Calculated properties

When the vacancy–hydrogen complex (V$_\text{Ga}$–H$_\text{i}$) in InGaZnO$_{4}$ (IGZO) (P2/m, #10) (Ga and Zn ordered in rows, charge -2, Cs symmetry, local vibrational mode: the highest of 3, mainly a stretch of O-H) is calculated with DFT (r2SCAN) (remark: the neighbours' giving way would lower it by roughly 2%), the ν$_{anh}$(0→1) of the uncoupled mode is 3201 cm-1, the anharmonic first-overtone frequency is 6167 cm-1, the ν$_{anh}$(0→1) with D replacing H is 2377 cm-1, the hydrogen-to-deuterium ratio of anharmonic vibrational wavenumbers is 1.347 and the anharmonic frequency shift relative to the harmonic value is -6.3 %.
We ran rev-vdW-DF2 on adsorbed AlF(CH$_{3}$CH(CH$_{2}$)CH$_{3}$)2 on the aluminum-terminated (110) surface of Al$_{3}$Ta and found that its intramolecular Al–F bond length of the adsorbed species is 1.89 Å.
We ran transition-state theory on rev-vdW-DF2//r2SCAN+rVV10 on (ethylcyclopentadienyl)(pyrrolyl)ruthenium adsorbed on β-Si$_{3}$N$_{4}$(0001) slab carrying 6.0 OH and 6.0 NH surface groups per nm² (A = 1.50 nm², P = 10 Pa) (remark: not checked against measurements; the slab has a lower form) and found that its log10 of the equilibrium fractional coverage by the intact molecule at 250 °C, ignoring reactions is -5.6.
When an O atom (bonded to 4 In at 2.07 to 2.35 Å) in amorphous In-Ga-Zn-O (In:Ga:Zn = 1:2:1) (sample 1, generated by quenching, no defect introduced) is calculated with HSE06 on r2SCAN geometries (remark: such values missed their lab check; a learned potential made the glass), the NQCC C_Q for ¹⁷O is 3.14 MHz.
When gaseous GaCl2(NSi2H6) (name: dichloro(disilylamido)gallium) is calculated with ωB97M-V//ωB97X-D3(BJ), the vertical ionization energy is 10.05 eV.
When the etch step (*Si)2(*SiCl)SiCl + Br2(g) → (*Si)2SiBrCl + *SiBrCl (Br2 breaking the Si-Si dimer bond) on (2×1) Si(100) with one chlorine atom chemisorbed on each atom of the surface dimers (lateral cell size: 1.18 nm²) is calculated with r2SCAN+rVV10 (remark: its k-points omit Γ, so the gap may be too wide), the slab HOMO energy vs. vacuum before the reaction step is -6.21 eV and the E$_{LUMO}$ (slab, before reaction, vs. vacuum) is -4.71 eV.
We ran r2SCAN+rVV10 on one Pt atom on free-standing pristine monolayer 1T-HfS2 (at the transition state for passing through) and found that its sheet deformation energy is 3.01 eV.
We ran DFT (r2SCAN) on substitutional hydrogen on an oxygen site, H_O, in amorphous indium gallium zinc oxide (In:Ga:Zn = 5:1:3) (charge -1, H coordinated by Zn at 1.77 Å and In at 1.84 Å, nearest-neighbour O of H at 2.33 Å) (remark: a learned potential made the glass; this method's wavenumbers just missed their lab check) and found that its highest hydrogen mode frequency, harmonic is 1472 cm-1 and its net atomic charge of H from Bader analysis is -0.48 e.